Computed values

| formula | space group | system | method | remark | calculated smallest direct gap [eV] |
|---|---|---|---|---|---|
| rhombohedral Cd$_{3}$ZnSTe$_{3}$ | R3m | (11-20) slab, 11.0 Å slab | HSE12 | - | 2.353 |
| BeGeN$_{2}$ | - | (110)-oriented slab, about 7 Å thick, orientation given in the ordered crystal's axes, with magnesium in place of the outermost beryllium | HISS+SOC | - | 3.201 |
| orthorhombic Cs$_{2}$Pt$_{2}$NiSe$_{4}$ | Fmmm | (110) slab, 5.7 Å slab | r²SCAN | - | 0.177 |
| Pb5S3SeTe | Imm2 | (100) surface, 8.5 Å film | HSE | doubtful | 1.344 |